First-principles data

Within DFT (PBE), LaYBr3Cl3 (P-6) (+2.25% biaxial strain in the (0001) plane, other dimensions held) is found to have an energy difference ΔE with respect to the unstrained lattice of 3.248 meV/atom and a mean in-plane stress (negative in compression) of 0.868 GPa.
Mg2SiO4 (P-3m1) (+3% biaxial strain in the (10-10) plane, other dimensions held) was studied in DFT (PBEsol), where its energy difference ΔE with respect to the unstrained lattice equals 17.45 meV/atom and its mean in-plane stress (negative in compression) equals 8.269 GPa.
Within DFT (PBE), Pb2SnO4 (P42/mbc) (-2.4% biaxial strain in the (100) plane) is found to have an energy difference ΔE with respect to the unstrained lattice of 4.633 meV/atom and a mean in-plane stress (negative in compression) of -1.609 GPa.
GeSi4 (R3m, No. 160) (uniaxial [0001] strain of +2%) was studied in DFT (PBE), where its energy difference ΔE with respect to the unstrained lattice equals 4.259 meV/atom and its tension-positive uniaxial stress equals 3.274 GPa.
Within EAM (force field), FeNiPdPt (Pmmm, No. 47) ((001)-plane biaxial strain: +1%) is found to have an energy difference ΔE with respect to the unstrained lattice of 1.288 meV/atom and a mean in-plane stress (negative in compression) of 1.562 GPa.
IrPtGeSi (Pm) (+3.6% biaxial strain in the (001) plane, other dimensions held) was studied in PET-OMAD-S (machine-learned potential), where its energy difference ΔE with respect to the unstrained lattice equals 48.86 meV/atom and its mean in-plane stress (negative in compression) equals 13.11 GPa.
CGe2O2 (I-4m2, No. 119) ((001)-plane biaxial strain: -1%) was studied in PBE+D3(BJ), where its energy difference ΔE with respect to the unstrained lattice equals 2.176 meV/atom and its mean in-plane stress (negative in compression) equals -2.810 GPa.
Within PET-OMat-S (machine-learned potential), tetragonal FeZr2 ([100] axis strained by +1.5%, remaining dimensions unchanged) is found to have an energy difference ΔE with respect to the unstrained lattice of 1.916 meV/atom and a tension-positive uniaxial stress of 2.112 GPa.
Within DFT (PBE), BiNa2O6Ta (P4/mmm, No. 123) (uniaxial [100] strain of -1%) is found to have an energy difference ΔE with respect to the unstrained lattice of 1.463 meV/atom and a tension-positive uniaxial stress of -3.315 GPa.
Cd3MgS6Zn2 (P3m1, No. 156) (uniaxial [1-100] strain of +0.75%) was studied in DFT (PBE), where its energy difference ΔE with respect to the unstrained lattice equals 0.220 meV/atom and its tension-positive uniaxial stress equals 0.462 GPa.
Within PBEsol+D3(BJ), anti-CdCl2-type Cs2O (R-3m) (+2.4% biaxial strain in the (0001) plane, other dimensions held) is found to have an energy difference ΔE with respect to the unstrained lattice of 3.762 meV/atom and a mean in-plane stress (negative in compression) of 0.891 GPa.
Within rVV10, BN (P6_3/mmc, No. 194) ((0001)-plane biaxial strain: +1%) is found to have an energy difference ΔE with respect to the unstrained lattice of 5.840 meV/atom and a mean in-plane stress (negative in compression) of 9.966 GPa.
AlGaSb2 (P3m1, No. 156) (uniaxial [1-100] strain of +1.5%) was studied in PET-OMat-S+D3(BJ) (machine-learned potential), where its energy difference ΔE with respect to the unstrained lattice equals 1.545 meV/atom and its tension-positive uniaxial stress equals 1.135 GPa.
Within PET-MAD-S 1.6 (machine-learned potential), a two-dimensional (2D) nanosheet of Ge2S5SbSc (isotropic in-plane strain of -1%) is found to have an energy difference ΔE with respect to the unstrained lattice of 1.418 meV/atom and an average in-plane stress σ2D (+ tensile, − compressive) of -1.639 N/m.
Within PET-OMat-S (machine-learned potential), Al3AsP2 (C222, No. 21) ((001)-plane biaxial strain: +1.6%) is found to have an energy difference ΔE with respect to the unstrained lattice of 4.033 meV/atom and a mean in-plane stress (negative in compression) of 1.835 GPa.
CoCuGeSi (Pmc2_1, No. 26) ([010] axis strained by +2.4%, remaining dimensions unchanged) was studied in PET-OMat-S (machine-learned potential), where its energy difference ΔE with respect to the unstrained lattice equals 3.884 meV/atom and its tension-positive uniaxial stress equals 3.716 GPa.